Task: estimate the r2SCAN+D3(BJ) result for C14H10P2 [P21/c].
Answer: enthalpy of formation 0.03 eV/atom

Q: What does HSE give for Sr4TeSe3 [I4/mmm, no. 139]?
A: The enthalpy of formation is -2.16 eV/atom.

Task: estimate the HSE result for SrZnTi2N4 [P4mm, no. 99].
Answer: enthalpy of formation -1.06 eV/atom

Q: What does MS2 give for KCdBiBr6 [P312, no. 149] (remark: doubtful: it includes the strain energy of another functional's geometry)?
A: The enthalpy of formation is -1.13 eV/atom.

Q: What does HSE give for MgCdSi2As4 [I-4, no. 82]?
A: The enthalpy of formation is -0.31 eV/atom.

Task: estimate the r²SCAN result for RuCo2Ni2 [C2/m, no. 12].
Answer: enthalpy of formation 0.10 eV/atom

Task: estimate the LAK result for Mg2SnS4 [Fd-3m, no. 227].
Answer: enthalpy of formation -1.18 eV/atom

Task: estimate the TPSS result for NiCuAl4 [P3m1, no. 156] (remark: doubtful: it includes the strain energy of another functional's geometry).
Answer: enthalpy of formation -0.17 eV/atom

Task: estimate the SCAN result for La4GaSnGe4 [P4/m, no. 83] (remark: doubtful: it includes the strain energy of another functional's geometry).
Answer: enthalpy of formation -0.86 eV/atom

Task: estimate the MACE-MPA-0 (machine-learned potential) result for Ti2Cr2AlC3 [P6_3/mmc, no. 194].
Answer: enthalpy of formation -0.55 eV/atom

Q: What does GGA-PBEsol give for GaBiV2O8 [P-1, no. 2]?
A: The enthalpy of formation is -2.04 eV/atom.

Q: What does DFT-LDA give for NaF5 [I4_1/amd, no. 141] (remark: doubtful: it includes the strain energy of another functional's geometry)?
A: The enthalpy of formation is -0.97 eV/atom.

Task: estimate the rSCAN result for Ni2Al3 [I4/mmm, no. 139] (remark: doubtful: it includes the strain energy of another functional's geometry).
Answer: enthalpy of formation -0.53 eV/atom
Measurements on Ni2Al3 (P-3m1) find a formation enthalpy of -282.42 kJ/mol (298 K).

Task: estimate the BLYP result for MoPdNi2Ge2 [P4mm, no. 99] (remark: doubtful: it includes the strain energy of another functional's geometry).
Answer: enthalpy of formation -0.06 eV/atom

Q: What does r2SCAN+SOC give for NbMoWPt2Si6 [P1, no. 1] (P1 atomic arrangement with 0% mixed pairs) (remark: doubtful: it includes the strain energy of another functional's geometry)?
A: The enthalpy of formation is -0.27 eV/atom.

Q: What does SevenNet-0 (machine-learned potential) give for Sn3SeTe2 [I4/mmm]?
A: The enthalpy of formation is -0.35 eV/atom.

Task: estimate the GGA-PBEsol result for In4P2AsSb [Pmm2, no. 25].
Answer: enthalpy of formation -0.14 eV/atom

Task: estimate the SevenNet-0 (machine-learned potential) result for LaCu2BiO2Te2 [Cm].
Answer: enthalpy of formation -1.26 eV/atom

Q: What does GAM give for ZrRuSi [Pnma]?
A: The enthalpy of formation is -1.08 eV/atom.

Q: What does r2SCAN+D4 give for AgBC4P4 [P-43m]?
A: The enthalpy of formation is 0.99 eV/atom.

Task: estimate the GGA-PBEsol result for Au6Al [R-3, no. 148].
Answer: enthalpy of formation -0.10 eV/atom

Task: estimate the GGA-PBEsol result for AgIn5 [I4/mcm, no. 140].
Answer: enthalpy of formation 0.00 eV/atom

Q: What does DFT-LDA give for Pd4AgAu2 [C2, no. 5] (C2 configuration) (remark: doubtful: it includes the strain energy of another functional's geometry)?
A: The enthalpy of formation is -0.03 eV/atom.

Q: What does r²SCAN give for IrCo2Ni2Si10 [R3m, no. 160]?
A: The enthalpy of formation is -0.43 eV/atom.